Crystal, Space group, Theory, Compression modulus [GPa]
NaHS, "P2_1/m, monoclinic", r²SCAN, 23
Cu2AgPt, "P2/m, monoclinic", EAM (force field), 127
AlAgY, "P-62m, hexagonal", PET-OMat-S (machine-learned potential), 76
Al4Pd5Y, "P4/mmm, tetragonal", PET-OMat-S (machine-learned potential), 127